DFT results

We ran GGA-PBE on GeSiCSn [Cm] (-1.5% biaxial strain in the (001) plane) and found that its longest distance from Si to its first shell of neighbours is 2.032 Å and its strain normal to the (001) plane is 1.054 %.
When Pb<sub>3</sub>Si<sub>5</sub> [Pmm2, No. 25] (+1% (001) biaxial strain) is calculated with r2SCAN meta-GGA, the longest distance from Si to its first shell of neighbours is 2.673 Å and the strain normal to the (001) plane is -1.024 %.
We ran GGA-PBEsol on ordered TiSi<sub>0.5</sub>Ge<sub>0.5</sub> [Pmmm, No. 47] (-1.5% (001) biaxial strain) and found that its longest distance from Si to its first shell of neighbours is 2.890 Å and its strain normal to the (001) plane is 1.865 %.
We ran DFT-LDA on TaVSi4 [P2] (+2% biaxial strain in the (001) plane) and found that its longest distance from Si to its first shell of neighbours is 3.219 Å and its strain normal to the (001) plane is -0.843 %.